Relaxed structures from a DFT study of these cases:
- N on O's site with added H near the interface of amorphous SiO2 on amorphous InGaZnO4
- N on O's site near the interface of amorphous SiO2 on amorphous InGaZnO4

They can include metastable forms and reference structures, such as a clean host or a free molecule. Learned potentials proposed many of the starting structures, and made any amorphous part.

A periodic cell (Ga20HIn20NO149Si35Zn20, charge +5, net moment 1 μB), relaxed in r2SCAN:
246
Lattice="11 0 0 0 11 0 0 0 26.3236" pbc="T T T"
Si 9.4 10.015 0.08
O 7.737 10.025 0.236
O 6.783 1.848 0.344
Zn 8.822 1.995 0.296
Zn 0.583 5.724 0.442
O 4.622 10.252 0.364
O 9.991 0.477 0.517
O 1.963 2.396 0.649
O 4.698 3.647 0.596
O 1.685 7.38 0.551
Ga 6.274 0.118 0.695
O 1.888 10.268 0.696
In 5.512 5.768 0.949
O 9.68 5.798 1.096
O 6.816 7.402 1.122
O 10.094 8.935 1.079
In 0.855 0.858 1.557
Zn 3.033 3.7 1.793
Ga 0.98 8.678 1.817
O 9.299 2.908 1.949
In 8.792 7.46 1.888
O 1.183 4.723 2.126
Zn 4.506 9.618 2.5
O 6.133 10.99 2.502
O 4.309 5.514 2.611
Ga 10.73 3.712 2.702
O 2.631 8.621 2.819
O 10.943 7.492 3.044
Zn 7.963 2.299 3.102
O 0.584 10.36 3.06
O 3.508 0.134 3.287
O 0.653 2.153 3.358
O 6.272 2.938 3.503
O 3.559 2.989 3.546
Zn 3.669 7.133 3.591
O 8.203 8.541 3.621
Zn 0.882 5.948 3.735
Ga 5.365 4.521 3.781
O 6.927 5.638 3.849
Zn 7.353 10.242 3.809
In 5.036 1.324 3.971
O 5.148 8.377 4.023
Ga 2.205 10.1 4.043
O 8.546 0.812 4.209
O 10.285 4.524 4.337
In 10.617 0.653 4.639
Ga 2.209 2.359 4.581
Zn 6.782 7.444 4.679
In 9.971 8.219 4.76
O 2.403 6.308 4.858
In 8.371 4.945 5.135
O 1.778 0.709 5.323
O 6.146 10.934 5.288
O 4.786 4.895 5.511
O 2.696 9.159 5.595
O 10.816 9.841 5.666
O 8.62 6.947 5.822
Zn 4.933 9.312 5.78
O 1.739 3.637 5.868
O 4.604 2.095 5.973
Ga 3.011 4.993 6.132
O 0.198 7.09 6.117
Zn 10.826 3.586 6.181
In 7.745 1.079 6.313
O 9.937 1.8 6.343
O 7.317 3.296 6.264
Ga 1.93 7.645 6.371
Ga 5.445 3.632 6.718
O 6.101 7.899 6.716
O 9.439 4.724 7.086
O 8.293 10.097 7.08
In 2.079 10.555 7.164
O 3.097 6.476 7.329
Ga 4.654 0.894 7.361
Ga 9.937 6.546 7.363
Zn 10.109 10.135 7.414
O 4.32 10.093 7.539
O 3.764 3.958 7.78
Zn 5.108 6.61 7.792
Ga 7.394 8.66 7.784
O 6.327 1.289 7.987
Ga 7.979 3.945 8.042
O 6.248 4.84 8.089
O 1.642 8.657 8.114
O 2.978 1.202 8.177
Zn 10.375 1.724 8.335
O 0.403 0.085 8.357
Ga 2.431 2.904 8.515
O 8.631 7.394 8.514
O 0.615 3.258 8.638
O 0.268 6.158 8.704
O 8.629 2.391 8.832
In 2.226 6.924 9.293
O 4.489 7.565 9.473
O 6.884 9.281 9.471
Zn 4.833 4.155 9.621
Ga 10.836 4.643 9.629
In 4.67 9.57 9.661
Ga 6.487 1.259 9.83
O 8.901 4.823 9.807
Zn 0.937 9.641 9.851
Ga 8.306 6.558 10.151
O 3.156 2.966 10.258
O 6.3 3.069 10.265
O 5 0.428 10.391
O 3.535 5.526 10.378
In 8.476 9.734 10.735
O 2.696 10.102 10.687
O 10.376 10.471 10.691
In 8.237 3.017 10.91
O 6.585 6.283 11.035
O 1.382 7.941 10.985
O 7.789 0.828 11.135
In 3.142 1.086 11.084
O 0.643 4.978 11.236
Ga 4.682 6.757 11.266
O 9.242 7.41 11.427
Zn 2.539 4.291 11.519
O 10.044 2.671 11.604
Ga 10.61 0.922 11.823
H 6.807 5.958 11.923
O 1.318 1.534 12.074
O 4.628 8.539 12.065
In 0.219 6.832 12.324
N 5.13 3.808 12.556
In 2.539 9.006 12.573
O 7.72 9.355 12.578
Zn 0.177 3.826 12.846
O 6.219 3.71 12.949
O 4.427 5.915 12.932
O 3.605 0.846 13.117
Zn 7.815 0.418 13.233
Ga 6.031 8.95 13.19
O 9.838 0.044 13.315
O 2.246 4.431 13.403
Zn 8.61 7.772 13.363
O 2.133 7.098 13.488
O 10.204 5.426 13.59
O 10.425 8.366 13.63
O 6.014 10.725 13.693
O 1.255 10.214 13.834
Si 3.073 5.782 13.861
O 6.723 7.492 14.106
Si 10.676 9.87 14.138
In 1.749 1.355 14.152
O 10.92 2.506 14.245
Si 4.691 0.47 14.26
O 8.131 2.035 14.391
O 5.103 1.788 15.009
O 3.888 10.185 14.959
Si 9.562 2.465 15.114
Si 9.833 5.424 15.18
O 6.496 5.08 15.255
In 6.543 3.103 15.43
O 3.521 5.725 15.419
Si 7.035 6.555 15.44
O 8.692 6.58 15.357
O 9.174 3.983 15.589
O 10.186 10.005 15.673
O 2.346 1.807 15.985
O 0.138 5.667 16.072
O 9.846 1.526 16.38
Si 3.988 9.899 16.576
O 6.572 7.305 16.777
O 7.935 10.852 16.843
Si 9.55 10.988 16.797
O 4.624 3.8 16.909
Si 3.677 5.16 16.929
O 4.165 8.361 16.929
O 5.386 10.616 16.917
O 2.719 10.542 17.31
Si 2.484 1.158 17.438
O 6.384 1.969 17.481
O 2.201 4.844 17.518
Si 6.619 0.31 17.642
Si 0.684 5.446 17.585
Si 5.292 7.523 17.756
O 4.518 6.114 17.946
Si 4.999 2.725 18.076
O 10.198 10.725 18.235
O 3.794 1.706 18.25
O 0.709 6.909 18.271
O 1.214 1.445 18.355
O 10.67 4.462 18.379
O 5.879 8.272 19.078
Si 10.96 0.835 19.151
O 6.602 10.874 19.188
O 9.945 2.074 19.407
O 5.457 3.421 19.431
Si 10.376 3.6 19.726
Si 1.179 7.371 19.738
O 2.689 7.974 19.684
Si 5.903 9.641 19.998
O 4.342 9.92 20.309
O 0.216 8.509 20.365
O 0.455 0.148 20.504
O 3.206 4.321 20.461
O 0.743 3.522 20.588
O 9.17 4.249 20.618
Si 4.768 4.066 20.737
O 1.192 6.08 20.711
Si 3.364 8.786 20.918
O 5.467 5.503 21.02
Si 1.766 4.633 21.115
Si 0.67 9.768 21.293
O 6.62 9.555 21.44
O 2.209 9.543 21.744
O 4.131 7.71 21.869
O 4.952 3.072 21.995
Si 8.836 3.999 22.177
Si 5.071 6.464 22.256
O 7.549 3.063 22.426
O 6.07 0.854 22.741
O 1.904 4.619 22.728
O 10.835 9.861 22.651
O 8.929 8.07 22.814
Si 6.729 10.382 22.85
Si 6.127 2.449 22.909
O 10.186 3.417 22.862
O 6.445 7.039 22.861
O 8.564 5.408 22.982
O 8.323 10.63 23.08
Si 7.978 6.879 23.297
Si 9.455 9.521 23.342
O 4.361 5.506 23.381
Si 2.925 4.96 23.912
O 6.079 9.618 24.119
Si 10.603 3.364 24.416
O 5.817 2.854 24.465
O 0.74 2.232 24.667
O 2.994 3.586 24.804
O 2.383 6.215 24.804
O 7.919 6.937 24.938
O 9.753 9.508 24.933
O 9.15 3.075 25.144
O 10.938 4.811 25.122
O 2.937 8.979 25.084
O 2.99 0.812 25.159
Si 2.22 2.26 25.345
In 6.363 8.319 25.611
In 8.803 5.153 25.671
Si 2.868 7.469 25.712
Si 3.112 10.368 25.93
Si 5.974 3.169 26.031
O 4.443 7.195 26.14
O 6.917 4.498 26.287

A periodic cell (Ga20HIn20NO149Si35Zn20, charge +6), relaxed in r2SCAN:
246
Lattice="11 0 0 0 11 0 0 0 26.3236" pbc="T T T"
Si 9.364 9.98 0.063
Zn 8.775 1.951 0.228
O 7.707 9.999 0.241
O 6.753 1.838 0.321
Zn 0.634 5.729 0.348
O 4.568 10.269 0.366
O 9.953 0.452 0.467
Ga 6.238 0.104 0.648
O 1.963 2.385 0.606
O 4.682 3.668 0.584
O 1.692 7.396 0.563
O 1.843 10.271 0.653
In 5.514 5.763 0.953
O 6.864 7.358 1.108
O 10.077 8.915 1.07
O 9.736 5.734 1.163
In 0.801 0.887 1.478
Zn 3.035 3.68 1.746
Ga 0.963 8.722 1.785
O 9.277 2.902 1.863
In 8.821 7.427 1.918
O 1.213 4.731 2.048
O 6.11 0.024 2.461
Zn 4.487 9.679 2.466
Ga 10.67 3.805 2.569
O 4.311 5.559 2.622
O 2.607 8.666 2.806
Zn 7.925 2.362 3.031
O 0.564 10.415 2.998
O 10.936 7.548 3.088
O 3.517 0.173 3.298
O 0.616 2.231 3.27
O 3.565 3.038 3.539
O 6.25 3.004 3.477
Zn 3.662 7.18 3.524
Zn 0.901 5.964 3.589
O 8.198 8.568 3.616
Zn 7.383 10.3 3.718
Ga 5.358 4.582 3.806
O 6.922 5.7 3.838
In 5.029 1.388 3.973
O 5.116 8.427 4.016
Ga 2.171 10.162 3.995
O 8.531 0.883 4.141
O 10.277 4.598 4.24
In 10.589 0.731 4.536
Ga 2.146 2.435 4.481
Zn 6.764 7.503 4.637
O 2.372 6.3 4.815
In 9.945 8.299 4.8
In 8.386 5.007 5.096
O 6.184 0.012 5.199
O 1.761 0.79 5.243
O 4.801 4.97 5.555
O 2.588 9.201 5.567
O 10.823 9.961 5.607
Zn 5.003 9.467 5.688
O 1.721 3.689 5.8
O 8.631 6.981 5.852
Zn 10.818 3.638 6.044
O 4.703 2.16 6.05
Ga 1.93 7.608 6.146
O 7.37 3.352 6.178
Ga 3.014 4.987 6.166
In 7.735 1.118 6.261
O 9.962 1.859 6.264
O 0.157 7.361 6.319
O 6.119 7.99 6.688
Ga 5.487 3.699 6.753
O 8.277 10.032 6.874
O 9.503 4.754 7.049
In 2.004 10.653 7.051
O 2.966 6.57 7.317
Zn 10.034 10.239 7.338
Ga 9.893 6.581 7.431
O 4.274 10.211 7.359
Ga 4.67 1.003 7.472
Zn 4.818 7.088 7.68
O 3.701 4.09 7.793
Ga 7.457 8.654 7.779
O 6.414 1.176 8.048
Ga 8.085 3.882 7.956
O 2.938 1.254 8.191
Zn 10.497 1.789 8.225
O 0.362 0.077 8.303
O 6.312 4.452 8.274
O 2.016 8.937 8.475
Ga 2.472 2.973 8.597
O 8.548 7.33 8.585
O 8.686 2.291 8.676
O 0.655 3.291 8.715
O 0.225 6.196 8.776
In 2.134 6.947 9.364
O 7.165 9.517 9.437
In 3.902 9.673 9.436
O 4.484 7.739 9.459
Ga 6.629 0.3 9.683
Zn 4.889 4.427 9.678
Ga 10.799 4.646 9.674
O 8.877 4.703 9.778
Zn 0.905 9.726 9.924
O 4.879 0.342 10.166
Ga 8.095 6.374 10.206
O 3.263 3.067 10.301
O 3.514 5.697 10.508
In 8.21 2.723 10.671
O 10.377 10.513 10.717
O 6.415 6.124 10.808
O 6.173 3.292 10.914
In 8.701 9.387 10.894
O 2.525 10.284 10.959
O 7.727 0.709 11.112
O 1.343 7.977 11.075
In 3.227 1.218 11.209
Ga 4.819 6.9 11.205
O 0.641 4.971 11.27
O 9.152 7.3 11.419
O 9.964 2.616 11.579
Zn 2.563 4.351 11.582
Ga 10.656 0.938 11.863
O 1.321 1.683 12.134
O 4.562 8.517 12.163
N 6.036 3.156 12.255
In 0.188 6.808 12.361
O 4.945 3.395 12.659
In 2.509 9.009 12.7
O 7.702 9.279 12.652
Zn 0.081 3.773 12.79
O 4.423 5.967 13.121
Zn 7.813 0.419 13.194
O 3.573 0.911 13.217
Ga 5.976 8.992 13.237
O 9.821 0.054 13.321
O 2.246 4.433 13.467
Zn 8.541 7.681 13.47
O 10.175 5.396 13.604
H 5.2 5.636 13.627
O 2.088 7.083 13.565
O 10.367 8.387 13.58
O 5.98 10.805 13.58
O 1.216 10.243 13.9
Si 2.982 5.781 14
In 1.702 1.415 14.213
Si 10.636 9.871 14.154
Si 4.693 0.476 14.298
O 10.86 2.539 14.267
O 6.577 7.599 14.286
O 8.086 1.996 14.429
O 6.392 5.062 14.915
O 3.958 10.118 14.944
O 5.101 1.731 15.145
Si 9.51 2.442 15.144
Si 9.777 5.379 15.182
O 8.598 6.525 15.296
In 6.509 3.104 15.407
Si 6.935 6.491 15.432
O 3.473 5.733 15.534
O 9.08 3.961 15.618
O 10.125 9.959 15.68
O 2.343 1.8 16.036
O 0.066 5.651 16.086
O 9.862 1.494 16.384
Si 4.045 9.851 16.576
Si 9.551 10.961 16.822
O 6.526 6.949 16.904
O 4.261 8.31 16.897
O 5.419 10.598 16.93
O 7.943 10.846 16.892
O 4.644 3.831 16.957
Si 3.609 5.131 17.038
O 2.769 10.5 17.29
Si 2.516 1.113 17.468
O 6.407 1.975 17.516
O 2.12 4.764 17.547
Si 0.622 5.418 17.6
Si 6.627 0.312 17.677
Si 5.268 7.431 17.829
Si 5.02 2.719 18.105
O 4.362 6.11 18.091
O 10.235 10.683 18.236
O 3.828 1.683 18.258
O 0.687 6.886 18.268
O 1.262 1.371 18.41
O 10.594 4.444 18.372
O 5.89 8.242 19.093
Si 10.972 0.796 19.171
O 6.594 10.859 19.218
O 9.952 2.036 19.38
O 5.451 3.424 19.462
Si 10.345 3.566 19.716
Si 1.153 7.363 19.736
O 2.66 7.971 19.677
Si 5.889 9.62 20.012
O 4.322 9.899 20.287
O 0.192 8.501 20.364
O 3.19 4.333 20.482
O 0.412 0.134 20.553
O 0.721 3.523 20.568
O 9.121 4.193 20.589
O 1.163 6.078 20.712
Si 4.751 4.069 20.762
Si 3.343 8.776 20.912
Si 1.737 4.632 21.116
O 5.47 5.495 21.055
Si 0.65 9.744 21.312
O 6.578 9.528 21.467
O 2.194 9.528 21.748
O 4.122 7.706 21.86
O 4.915 3.061 22.01
Si 8.796 3.966 22.15
Si 5.052 6.465 22.277
O 7.52 3.022 22.415
O 1.857 4.628 22.734
O 10.827 9.81 22.679
O 6.034 0.836 22.76
O 10.158 3.401 22.83
O 8.885 8.049 22.784
Si 6.096 2.431 22.909
O 8.519 5.384 22.917
O 6.405 7.031 22.944
Si 6.708 10.371 22.865
O 8.307 10.615 23.069
Si 7.966 6.843 23.289
Si 9.424 9.486 23.33
O 4.317 5.513 23.387
Si 2.895 4.947 23.91
O 6.077 9.629 24.16
Si 10.575 3.357 24.38
O 5.796 2.864 24.46
O 0.71 2.226 24.644
O 2.985 3.558 24.771
O 2.368 6.172 24.866
O 7.968 6.891 24.935
O 9.695 9.443 24.926
O 2.956 0.788 25.107
O 9.126 3.075 25.117
O 10.909 4.807 25.091
O 2.928 8.958 25.066
Si 2.2 2.24 25.298
In 6.407 8.271 25.589
In 8.809 5.126 25.725
Si 2.877 7.462 25.721
Si 3.08 10.358 25.897
Si 5.957 3.171 26.022
O 4.454 7.197 26.147
O 6.914 4.482 26.305

A periodic cell (Ga20HIn20NO149Si35Zn20, charge +5, net moment 1 μB), relaxed in r2SCAN:
246
Lattice="11 0 0 0 11 0 0 0 26.3236" pbc="T T T"
Si 9.378 10.024 0.08
O 7.713 10.038 0.23
Zn 8.8 2.006 0.311
O 6.764 1.861 0.358
Zn 0.564 5.737 0.445
O 4.606 10.264 0.359
O 9.97 0.487 0.515
O 1.662 7.394 0.547
O 4.673 3.66 0.607
Ga 6.254 0.13 0.702
O 1.946 2.411 0.655
O 1.869 10.284 0.695
In 5.491 5.781 0.956
O 9.663 5.811 1.103
O 6.808 7.406 1.125
O 10.072 8.946 1.08
In 0.836 0.873 1.558
Zn 3.011 3.72 1.801
Ga 0.955 8.692 1.82
In 8.78 7.471 1.909
O 9.283 2.922 1.959
O 1.165 4.744 2.129
O 6.112 0 2.505
Zn 4.486 9.63 2.503
O 4.29 5.531 2.617
Ga 10.713 3.732 2.706
O 2.604 8.634 2.818
Zn 7.947 2.323 3.119
O 10.911 7.515 3.058
O 0.564 10.38 3.059
O 3.49 0.145 3.287
O 0.638 2.174 3.361
O 3.542 3.003 3.547
O 6.25 2.957 3.496
Zn 3.64 7.147 3.599
O 8.184 8.559 3.631
Zn 0.852 5.969 3.744
Ga 5.354 4.543 3.784
Zn 7.334 10.26 3.814
O 6.918 5.655 3.855
In 5.015 1.344 3.97
O 5.124 8.389 4.014
Ga 2.185 10.113 4.043
O 8.531 0.827 4.212
O 10.271 4.552 4.338
In 10.604 0.673 4.639
Ga 2.192 2.382 4.584
Zn 6.759 7.461 4.683
In 9.946 8.246 4.786
O 2.373 6.327 4.865
In 8.361 4.976 5.154
O 1.771 0.731 5.323
O 6.123 10.959 5.281
O 4.765 4.922 5.509
O 2.672 9.171 5.592
O 10.818 9.867 5.67
O 8.592 6.976 5.845
Zn 4.913 9.335 5.764
O 1.73 3.655 5.875
O 4.592 2.136 5.977
Ga 2.993 5.016 6.138
O 0.169 7.121 6.143
Zn 10.817 3.613 6.179
In 7.738 1.088 6.315
O 9.935 1.825 6.335
O 7.312 3.307 6.261
Ga 1.905 7.666 6.386
Ga 5.439 3.67 6.718
O 6.08 7.924 6.698
O 8.295 10.084 7.041
O 9.44 4.749 7.092
In 2.063 10.584 7.158
O 3.078 6.494 7.332
Ga 4.642 0.928 7.351
Ga 9.921 6.576 7.407
Zn 10.098 10.165 7.42
O 4.283 10.128 7.505
O 3.766 4.003 7.808
Zn 5.105 6.631 7.777
Ga 7.4 8.648 7.763
O 6.329 1.238 7.973
Ga 7.978 3.957 8.043
O 6.252 4.875 8.05
O 1.64 8.684 8.125
O 2.977 1.23 8.2
Zn 10.376 1.756 8.325
O 0.396 0.113 8.36
Ga 2.443 2.938 8.541
O 8.617 7.407 8.551
O 0.622 3.277 8.654
O 0.295 6.179 8.712
O 8.623 2.391 8.815
In 2.252 6.947 9.314
O 4.43 7.604 9.427
O 6.844 9.314 9.426
Zn 4.882 4.252 9.641
Ga 10.82 4.669 9.613
In 4.642 9.605 9.597
Ga 6.49 1.232 9.812
O 8.903 4.825 9.789
Zn 0.919 9.642 9.831
O 6.29 3.052 10.17
Ga 8.135 6.512 10.182
O 3.154 3.001 10.289
O 4.989 0.429 10.405
O 3.577 5.583 10.518
In 8.445 9.661 10.705
O 2.686 10.095 10.685
O 10.336 10.422 10.666
In 8.199 3.058 10.89
O 6.521 6.129 10.904
O 1.333 7.936 10.985
O 7.794 0.815 11.112
In 3.118 1.093 11.067
O 0.611 4.965 11.246
Ga 4.862 6.792 11.191
O 9.171 7.405 11.398
Zn 2.501 4.312 11.523
O 9.979 2.637 11.629
Ga 10.555 0.887 11.773
O 1.267 1.483 12.045
O 4.611 8.484 12.09
In 0.125 6.826 12.281
In 2.509 8.95 12.527
O 5.236 3.507 12.568
O 7.669 9.355 12.564
Zn 0.112 3.79 12.813
N 6.333 3.458 12.869
O 3.589 0.986 13.118
O 4.433 5.937 13.132
Zn 7.817 0.411 13.174
Ga 5.981 9.017 13.2
O 9.835 0.02 13.302
Zn 8.522 7.742 13.305
O 2.248 4.391 13.421
O 2.079 7.049 13.465
O 10.172 5.392 13.59
O 10.352 8.329 13.631
O 5.974 10.812 13.615
H 5.195 5.717 13.714
O 1.24 10.152 13.814
Si 2.953 5.757 13.952
In 1.698 1.314 14.123
Si 10.652 9.832 14.119
Si 4.676 0.556 14.239
O 6.655 7.612 14.219
O 10.914 2.522 14.267
O 8.136 1.951 14.431
O 3.895 10.239 14.914
O 5.116 1.846 15.027
O 6.389 5.109 14.979
Si 9.557 2.423 15.127
Si 9.783 5.382 15.168
O 8.631 6.524 15.348
In 6.606 3.123 15.429
Si 6.987 6.543 15.423
O 3.405 5.728 15.501
O 9.083 3.944 15.577
O 10.185 9.992 15.662
O 2.331 1.75 15.955
O 0.077 5.604 16.082
O 9.882 1.511 16.401
Si 4.03 9.909 16.52
O 4.254 8.36 16.81
Si 9.575 10.968 16.803
O 6.538 7.06 16.865
O 5.422 10.64 16.857
O 7.961 10.855 16.878
O 4.634 3.865 16.95
Si 3.593 5.155 17.009
O 2.768 10.51 17.299
Si 2.496 1.124 17.414
O 6.404 1.999 17.465
Si 6.627 0.331 17.63
O 2.123 4.775 17.566
Si 0.614 5.406 17.605
Si 5.251 7.494 17.765
O 4.359 6.166 18.022
Si 5.007 2.733 18.069
O 3.811 1.702 18.197
O 10.24 10.685 18.228
O 0.663 6.882 18.262
O 1.243 1.41 18.355
O 10.59 4.437 18.396
O 5.845 8.297 19.047
Si 10.986 0.803 19.15
O 6.548 10.901 19.175
O 9.954 2.027 19.406
O 5.45 3.382 19.451
O 2.645 7.993 19.65
Si 10.34 3.561 19.743
Si 1.148 7.361 19.724
Si 5.862 9.66 19.985
O 4.3 9.921 20.303
O 0.18 8.485 20.37
O 0.477 0.121 20.505
O 3.185 4.281 20.455
O 0.714 3.515 20.592
O 9.124 4.19 20.627
Si 4.747 4.034 20.747
O 1.194 6.068 20.689
Si 3.333 8.772 20.901
O 5.446 5.472 21.011
Si 1.751 4.619 21.11
Si 0.649 9.739 21.3
O 6.59 9.566 21.419
O 4.114 7.684 21.821
O 2.182 9.494 21.761
O 4.922 3.054 22.013
Si 8.804 3.978 22.195
Si 5.055 6.45 22.236
O 7.519 3.046 22.459
O 10.806 9.858 22.649
O 1.889 4.626 22.722
O 6.035 0.841 22.76
O 6.431 7.034 22.82
O 8.911 8.062 22.816
Si 6.7 10.37 22.844
Si 6.094 2.434 22.933
O 10.162 3.409 22.874
O 8.541 5.401 22.971
O 8.293 10.62 23.072
Si 7.953 6.871 23.288
Si 9.428 9.514 23.344
O 4.344 5.51 23.374
Si 2.906 4.972 23.91
O 6.054 9.584 24.097
Si 10.582 3.373 24.429
O 5.78 2.845 24.484
O 0.72 2.244 24.678
O 2.972 3.602 24.807
O 2.368 6.233 24.795
O 7.877 6.928 24.927
O 9.726 9.511 24.934
O 10.916 4.826 25.123
O 2.918 8.993 25.085
O 2.972 0.827 25.161
O 9.129 3.089 25.161
Si 2.202 2.275 25.351
In 6.347 8.328 25.623
In 8.779 5.165 25.686
Si 2.848 7.483 25.712
Si 3.093 10.382 25.93
Si 5.949 3.177 26.046
O 4.422 7.207 26.146
O 6.891 4.507 26.29

A periodic cell (Ga20HIn20NO149Si35Zn20, charge +3, net moment 1 μB), relaxed in r2SCAN:
246
Lattice="11 0 0 0 11 0 0 0 26.3236" pbc="T T T"
Si 9.377 10.015 0.094
O 7.711 10.036 0.221
O 6.75 1.851 0.324
Zn 8.787 2.008 0.345
O 4.633 10.255 0.338
O 9.967 0.482 0.519
Zn 0.537 5.725 0.505
O 4.659 3.649 0.586
O 1.633 7.391 0.557
Ga 6.259 0.132 0.737
O 1.955 2.423 0.654
O 1.888 10.299 0.695
In 5.485 5.766 0.98
O 9.632 5.824 1.1
O 6.801 7.393 1.147
O 10.054 8.935 1.102
In 0.847 0.871 1.559
Zn 3.001 3.725 1.835
Ga 0.93 8.668 1.878
O 9.235 2.909 1.994
In 8.769 7.46 1.97
O 1.115 4.725 2.171
O 6.142 10.969 2.528
O 4.265 5.487 2.617
Zn 4.537 9.591 2.571
Ga 10.665 3.706 2.763
O 2.595 8.606 2.824
O 0.585 10.362 3.042
O 10.863 7.497 3.098
Zn 7.946 2.277 3.204
O 3.526 0.103 3.292
O 0.619 2.143 3.342
O 6.236 2.921 3.504
O 3.534 2.953 3.547
Zn 3.614 7.112 3.628
O 8.153 8.526 3.683
Ga 5.34 4.506 3.804
Zn 0.764 5.929 3.83
O 6.907 5.605 3.897
Zn 7.33 10.24 3.904
O 5.112 8.33 4.038
In 5.015 1.316 4.051
Ga 2.202 10.094 4.053
O 8.533 0.791 4.279
O 10.171 4.554 4.356
In 10.62 0.612 4.639
Ga 2.163 2.384 4.587
Zn 6.732 7.402 4.748
O 2.321 6.345 4.872
In 9.884 8.18 4.871
O 1.803 0.713 5.312
In 8.261 4.898 5.306
O 6.113 10.923 5.312
O 4.707 4.928 5.484
O 2.685 9.151 5.597
O 10.889 9.789 5.634
O 1.639 3.721 5.75
Zn 4.918 9.322 5.805
O 8.54 6.912 5.905
O 4.577 2.14 6.027
Zn 10.773 3.626 6.203
Ga 2.935 5.03 6.154
O 0.13 7.035 6.193
O 10.043 1.815 6.259
O 7.208 3.287 6.393
Ga 1.857 7.673 6.394
In 7.853 1.081 6.467
O 6.071 7.93 6.731
Ga 5.343 3.741 6.785
O 8.413 9.953 6.981
O 9.367 4.645 7.197
In 2.114 10.578 7.167
O 3.05 6.541 7.335
Ga 4.643 0.924 7.388
Zn 10.213 10.007 7.431
Ga 9.92 6.448 7.49
O 4.239 10.115 7.532
O 3.609 4.035 7.698
Ga 7.447 8.595 7.763
Zn 5.063 6.658 7.852
O 6.348 0.936 7.951
O 6.101 4.964 8.084
O 1.541 8.665 8.108
O 0.447 0.079 8.332
O 2.997 1.237 8.262
Zn 10.442 1.707 8.283
Ga 7.865 3.763 8.284
O 8.593 2.001 8.514
Ga 2.459 2.955 8.593
O 8.632 7.344 8.583
O 0.627 3.217 8.704
O 0.269 6.069 8.796
In 2.22 6.938 9.315
O 6.936 9.297 9.433
O 4.406 7.713 9.451
In 4.762 9.705 9.632
Ga 6.808 1.231 9.702
O 6.669 3.108 9.745
Ga 10.785 4.537 9.731
Zn 1.021 9.712 9.841
Zn 5.105 4.297 9.946
O 8.866 4.711 9.854
Ga 8.131 6.44 10.181
O 3.24 3.069 10.281
O 5.188 0.56 10.393
O 3.564 5.662 10.526
In 8.543 9.617 10.712
O 2.787 10.185 10.69
O 10.409 10.431 10.655
O 6.466 6.107 10.829
O 1.37 8.008 10.984
O 7.959 0.834 11.129
In 3.286 1.176 11.079
Ga 4.843 6.869 11.179
O 0.686 4.997 11.279
O 10.02 2.75 11.395
In 8.03 3.21 11.426
O 9.154 7.369 11.4
Zn 2.625 4.339 11.585
Ga 10.554 0.986 11.661
O 1.304 1.54 11.979
O 5.183 3.624 12.001
O 4.658 8.564 12.081
In 0.166 6.867 12.258
In 2.553 9.025 12.517
N 6.277 3.402 12.644
O 7.707 9.38 12.556
Zn 0.133 3.825 12.768
Zn 7.84 0.427 13.112
O 3.587 0.919 13.147
O 9.884 0.1 13.235
O 4.449 6.077 13.154
Ga 6.018 9.062 13.206
Zn 8.545 7.756 13.319
O 2.296 4.459 13.463
O 2.094 7.126 13.47
O 10.184 5.452 13.569
O 10.368 8.392 13.566
O 6.004 10.849 13.632
H 5.223 5.744 13.666
O 1.262 10.194 13.801
Si 2.983 5.844 13.963
In 1.669 1.355 14.057
Si 10.665 9.896 14.053
O 10.88 2.569 14.198
Si 4.671 0.507 14.274
O 8.141 2.048 14.266
O 6.695 7.714 14.263
In 6.372 3.206 14.803
O 3.945 10.153 14.93
O 6.334 5.229 14.982
Si 9.512 2.49 15.06
Si 9.789 5.426 15.145
O 5.051 1.74 15.185
O 8.639 6.572 15.344
Si 6.99 6.61 15.44
O 9.094 4.002 15.528
O 3.402 5.809 15.523
O 10.164 10.035 15.592
O 2.235 1.757 15.919
O 0.08 5.644 16.073
O 9.807 1.546 16.32
Si 4.016 9.874 16.552
Si 9.536 0.001 16.732
O 7.935 10.828 16.841
O 4.606 3.857 16.872
O 6.55 7.133 16.887
O 4.189 8.33 16.902
O 5.406 10.56 16.947
Si 3.607 5.154 16.993
O 2.734 10.524 17.26
Si 2.474 1.143 17.37
O 6.399 1.933 17.526
Si 6.624 0.313 17.644
O 2.126 4.795 17.558
Si 0.622 5.426 17.586
Si 5.247 7.476 17.799
Si 5.026 2.721 17.973
O 4.396 6.12 18.041
O 3.788 1.726 18.132
O 10.224 10.728 18.155
O 0.667 6.901 18.254
O 1.241 1.423 18.351
O 10.597 4.469 18.397
Si 10.962 0.82 19.104
O 5.831 8.241 19.113
O 6.627 10.825 19.187
O 9.943 2.053 19.377
O 5.399 3.418 19.371
O 2.643 8.008 19.647
Si 10.332 3.58 19.729
Si 1.15 7.369 19.715
Si 5.885 9.633 19.998
O 4.321 9.929 20.307
O 0.172 8.484 20.363
O 0.41 0.12 20.471
O 3.162 4.269 20.469
O 0.693 3.524 20.6
O 9.125 4.203 20.636
Si 4.736 4.031 20.692
O 1.192 6.077 20.682
Si 3.332 8.794 20.892
O 5.412 5.479 20.979
Si 1.735 4.625 21.114
Si 0.627 9.753 21.278
O 6.59 9.549 21.446
O 2.17 9.537 21.726
O 4.088 7.694 21.825
O 4.954 3.046 21.955
Si 8.809 3.982 22.204
Si 5.034 6.45 22.211
O 7.535 3.033 22.459
O 10.794 9.853 22.637
O 1.863 4.649 22.727
O 6.038 0.836 22.773
O 6.423 7.023 22.774
O 8.906 8.054 22.835
Si 6.097 2.434 22.914
O 10.163 3.421 22.895
Si 6.696 10.359 22.863
O 8.53 5.401 22.985
O 8.289 10.611 23.1
Si 7.926 6.871 23.292
O 4.331 5.508 23.353
Si 9.428 9.507 23.36
Si 2.896 4.984 23.907
O 6.047 9.556 24.099
O 5.769 2.867 24.456
Si 10.58 3.379 24.453
O 0.723 2.249 24.685
O 2.969 3.604 24.788
O 2.371 6.243 24.798
O 7.825 6.925 24.926
O 9.745 9.504 24.946
O 10.914 4.831 25.145
O 2.919 8.991 25.099
O 2.986 0.834 25.16
O 9.132 3.086 25.184
Si 2.21 2.28 25.356
In 8.762 5.173 25.69
Si 2.833 7.484 25.738
In 6.318 8.344 25.669
Si 3.109 10.386 25.94
Si 5.935 3.173 26.028
O 4.404 7.201 26.179
O 6.877 4.503 26.279
